Calculated properties

crystal; symmetry; functional; remark; result
AlB2-type TiB2; P6/mmm; RPBE + Boltzmann transport with electron-phonon scattering; the same calculation in r2SCAN missed its lab check; "a-axis phonon-limited resistivity at 295 K 6.39 μΩ-cm; electron-phonon resistivity at 295 K along [001] 8.23 μΩ-cm; phonon-limited ρ (295 K, from direction-averaged σ) 6.91 μΩ-cm; EMFP at 295 K (ρλ product / phonon-limited resistivity) 33.4 nm"
LaBi; Fm-3m; RPBE + Boltzmann transport with electron-phonon scattering; "the same calculation in r2SCAN missed its lab check; without dispersion, so weakly bound layers or chains may lie too far apart"; "phonon contribution to the electrical resistivity at 295 K 75.2 μΩ-cm; EMFP at 295 K (ρλ product / phonon-limited resistivity) 20.9 nm"
LiPd2Sn; Fm-3m; r²SCAN + Boltzmann transport with electron-phonon scattering; "this method missed its lab check; the lattice has imaginary phonons at 295 K in one or more functionals; the phonons aren't converged"; "phonon contribution to the electrical resistivity at 295 K 9.05 μΩ-cm; EMFP at 295 K (ρλ product / phonon-limited resistivity) 9.15 nm"
NiAs-type NbS; P63/mmc; PBEsol + Boltzmann transport with electron-phonon scattering; "the same calculation in r2SCAN missed its lab check; the lattice has imaginary phonons at 295 K in one or more functionals; may not be converged"; "a-axis phonon-limited resistivity at 295 K 34.6 μΩ-cm; electron-phonon resistivity at 295 K along [001] 33.1 μΩ-cm; phonon-limited ρ (295 K, from direction-averaged σ) 34.1 μΩ-cm; EMFP at 295 K (ρλ product / phonon-limited resistivity) 2.26 nm"